Calculated properties

AlCo2Ni [I-4m2, tetragonal] was studied in PBEsol+DMFT, where its largest screened d-shell local moment in the paramagnetic phase equals 0.869 μ_B, its highest instantaneous on-site magnetic moment of the d electrons equals 1.589 μ_B and its m*/m_band equals 2.185.
Co2Ga4Ru [I4/mmm, tetragonal] was studied in PBEsol+DMFT, where its largest screened d-shell local moment in the paramagnetic phase equals 0.211 μ_B, its highest instantaneous on-site magnetic moment of the d electrons equals 1.416 μ_B and its m*/m_band equals 1.435.
Within PBEsol+DMFT, the (10-10) surface of CoPt2Ni3 [P-3m1] (4.6 Å film) is found to have a largest screened d-shell local moment in the paramagnetic phase of 1.728 μ_B, a highest instantaneous on-site magnetic moment of the d electrons of 1.994 μ_B and a m*/m_band of 3.664.
GeHf3Nb3Si2 [P-62m, hexagonal] was studied in PBEsol+DMFT, where its largest screened d-shell local moment in the paramagnetic phase equals 0.085 μ_B, its highest instantaneous on-site magnetic moment of the d electrons equals 1.709 μ_B and its m*/m_band equals 1.061.
Vanadium on the yttrium site in yttrium hexaboride [Pm-3m, cubic] (1 in 8) was studied in PBEsol+DMFT, where its largest screened d-shell local moment in the paramagnetic phase equals 2.793 μ_B and its highest instantaneous on-site magnetic moment of the d electrons equals 3.067 μ_B.
Within PBEsol+DMFT, Cr2Ag2SbS6 [C2/m] is found to have a largest screened d-shell local moment in the paramagnetic phase of 2.923 μ_B and a highest instantaneous on-site magnetic moment of the d electrons of 3.177 μ_B.
orthorhombic indium orthovanadate was studied in PBEsol+DMFT, where its largest screened d-shell local moment in the paramagnetic phase equals 0.000 μ_B and its highest instantaneous on-site magnetic moment of the d electrons equals 1.478 μ_B.
Within PBEsol+DMFT, Pd substituting for Sb in Cu3SbS4 [Pmn21] (1 in 4) is found to have a largest screened d-shell local moment in the paramagnetic phase of 0.147 μ_B and a highest instantaneous on-site magnetic moment of the d electrons of 0.975 μ_B.